Q: What does r²SCAN+rVV10 give for SrBiO2Cl (Cmcm)?
A: The E_form is -2.30 eV per atom.

Task: estimate the r²SCAN result for Cr₃B₄ (Immm) (without spin polarization).
Answer: E_form -0.36 eV per atom
Experiment gives Cr3B4 (orthorhombic, Immm) a formation enthalpy of -281.2 kJ/mol (298 K).

Task: estimate the r²SCAN result for ZrTi3N (Cmcm).
Answer: E_form -0.78 eV per atom

Q: What does r²SCAN give for double perovskite Gd₂ZnTiO₆?
A: The E_form is -3.25 eV per atom.

Q: What does r²SCAN give for NdCdSn (I4/mmm)?
A: The E_form is -0.65 eV per atom.

Q: What does r²SCAN+rVV10 give for Zr₂RhCu (Fm-3m)?
A: The E_form is -0.44 eV per atom.

Task: estimate the r²SCAN result for Ta₂BN (Cmcm).
Answer: E_form -1.02 eV per atom

Task: estimate the r²SCAN result for Hf5Si3 (P63/mcm).
Answer: E_form -0.79 eV per atom
As measured, Hf5Si3 (P63/mcm) has a formation enthalpy of -559 kJ/mol (298 K).

Q: What does PBE0 give for PtAlO₄ (I4₁md)?
A: The E_form is -1.49 eV per atom.

Q: What does HSE06 give for Ba₂PbTeO₆ (C2/m)?
A: The E_form is -1.92 eV per atom.

Task: estimate the r²SCAN+rVV10 result for PdSbAs (P2₁3).
Answer: E_form -0.35 eV per atom

Task: estimate the HSE06 result for Cu₂ZnSiTeS₃ (Cm).
Answer: E_form -0.56 eV per atom

Task: estimate the r²SCAN result for HfZr₂C₂ (C2/m).
Answer: E_form -0.90 eV per atom

Task: estimate the r²SCAN result for TaNb₂Al (Cmmm).
Answer: E_form -0.16 eV per atom

Task: estimate the r²SCAN result for Y₄GeSe₃ (I4/mmm).
Answer: E_form -1.88 eV per atom

Task: estimate the HSEsol result for Cs2SnP2 (Ibam).
Answer: E_form -0.44 eV per atom